DFT results

In6P4SbAs [Cm] | SCAN (remark: doubtful: it includes the strain energy of another functional's geometry) | E_mix (ref. In3P2As and In3P2Sb, both Cm) 2.851 meV atom⁻¹